With TASK, we obtain for Be2Ge2P3Bi (space group C2) a me* of 0.29 m_0.

With PBEsol, we obtain for 2H-strontium nickelate (under 6 GPa) a me* of 1.12 m_0.

With OFR2, we obtain for Cs2PdS2 (space group Cmc21) a me* of 1.01 m_0.

Calculations on PbRuO3 (space group P21/m) with r2SCAN+D3(BJ) (remark: doubtful) yield a me* of 2.91 m_0.

With r2SCAN+D3(BJ), we obtain for C28H24N2O4S4 (space group P-1) (at 0.5 GPa) a me* of 2.00 m_0.

Calculations on Cs2PbHgCl6 (space group Fm-3m) (-3.6% uniaxial strain along [111]) with MS2 (remark: doubtful) yield a me* of 0.28 m_0.

With vdW-DF2, we obtain for C6H6AlIO2 (space group P-1) (remark: doubtful) a me* of 4.05 m_0.

Calculations on Cd4HgSTe4 (space group Cm) with GLLB-SC yield a me* of 0.06 m_0.